Computed values

Formula & Space group & Case & Theory & Remark & Result \\
\hline
CaScIrPt & Amm2, #38 & on the lattice of CaLaIrPt & TM & - & density of states N(E) averaged over approximately EF ± 0.2 eV 0.592 states/eV per atom; mean Fermi velocity ⟨vF⟩ 2.052 10⁵ m/s \\
Nb2Ru3IrCo2 & Pmm2 & at 10 GPa & GGA-PBEsol & - & density of states N(E) averaged over approximately EF ± 0.2 eV 0.925 states/eV per atom \\
Co3Pd5 & P4/mmm, #123 & - & GGA-PBEsol & - & density of states N(E) averaged over approximately EF ± 0.2 eV 1.048 states/eV per atom; degree of spin polarisation around EF -69.78 %; largest local spin magnetic moment μ_spin 1.968 μ_B; E_MAE (easy axis > 0) -0.063 meV per atom; magnetocrystalline anisotropy energy density (positive for an easy axis) -0.766 MJ/m³; orbital magnetic moment μL of the most magnetic species 0.100 μ_B \\
Ga4NP2As & P3m1, #156 & on the lattice of Al4NP2As & GGA-PBEsol & - & density of states N(E) averaged over approximately EF ± 0.2 eV 0.063 states/eV per atom \\
ZrTiTe4 & P2/m, #10 & +1.2% biaxial strain in the (100) plane & HSE06+D3(BJ) & doubtful: the average over energy may be far from the value at the Fermi level itself, and can even change the other way & density of states N(E) averaged over approximately EF ± 0.2 eV 0.191 states/eV per atom \\
purple plague (AuAl2) & - & -1% biaxial strain in the (111) plane & HSEsol & - & density of states N(E) averaged over approximately EF ± 0.2 eV 0.260 states/eV per atom; mean Fermi velocity ⟨vF⟩ 12.56 10⁵ m/s \\
MgPt8 & I4/mmm & - & r²SCAN & - & density of states N(E) averaged over approximately EF ± 0.2 eV 0.909 states/eV per atom \\
tetragonal CsO2 & I4/mmm, #139 & +1.2% biaxial strain in the (001) plane & r²SCAN & doubtful: the average over energy may be far from the value at the Fermi level itself, and can even change the other way & density of states N(E) averaged over approximately EF ± 0.2 eV 2.324 states/eV per atom \\